First-principles data

r²SCAN+D3(BJ) predicts that As2SSe2 in R-3m (+3% biaxial strain in the (0001) plane) has a softest optical mode frequency at q = 0 (negative if unstable) of -61.89 cm⁻¹. rigid-ion Morse (force field) predicts that rutile SnO2 in P42/mnm (-0.8% uniaxial strain along [110]) has a softest optical mode frequency at q = 0 (negative if unstable) of 167.6 cm⁻¹. PBEsol gives MnIrCoGe in F-43m (at 12 GPa) a softest optical mode frequency at q = 0 (negative if unstable) of 201.1 cm⁻¹. r2SCAN predicts that tetragonal ZnNiYSi2 in I-4m2 has a softest optical mode frequency at q = 0 (negative if unstable) of 117.3 cm⁻¹. MACE-MPA-0+D3(BJ) (machine-learned potential) gives rhombohedral ordered InSe0.75S0.25 in R3m (uniaxially strained by +1% along [11-20]) a softest optical mode frequency at q = 0 (negative if unstable) of 16.86 cm⁻¹. PBEsol predicts that trigonal Sn2AgPd2 in P-3m1 has a softest optical mode frequency at q = 0 (negative if unstable) of 82.12 cm⁻¹, a phonon-induced electrical resistivity parallel to the basal plane at 300 K of 10.85 μΩ·cm, a 300 K lattice-scattering resistivity along c of 11.88 μΩ·cm, a λ of 0.283 and a mean free path le of conduction electrons at 300 K of 14.42 nm. LDA predicts that Pb3CdS4 in C2/m has a softest optical mode frequency at q = 0 (negative if unstable) of 53.43 cm⁻¹. r²SCAN+rVV10 gives orthorhombic GePb3C3Sn in Pmm2 a softest optical mode frequency at q = 0 (negative if unstable) of 40.28 cm⁻¹. PBEsol predicts that rhombohedral TiZnLu2O6 in R-3 has a softest optical mode frequency at q = 0 (negative if unstable) of 110.0 cm⁻¹, a direction-averaged optical dielectric constant of 5.270, a static refractive index n(0) averaged over directions of 2.296 and a Δn (ne − no) of 0.033. PBEsol predicts that Pb2SSe in I41/amd (at 2 GPa) has a softest optical mode frequency at q = 0 (negative if unstable) of 37.29 cm⁻¹. r2SCAN predicts that hexagonal SnPd in P63/mmc has a softest optical mode frequency at q = 0 (negative if unstable) of 104.3 cm⁻¹. r2SCAN gives LaTaO4 in I41/a (+1.2% biaxial strain in the (001) plane) a softest optical mode frequency at q = 0 (negative if unstable) of 72.97 cm⁻¹.